Formula; Space group; System; Method; V/N [Å³/atom]
W3Mo5; P-4m2; -; r2SCAN+SOC; 15.7
AlInRaTe4; I222; [100] axis strained uniaxially by +2.4%; r2SCAN+rVV10; 38.1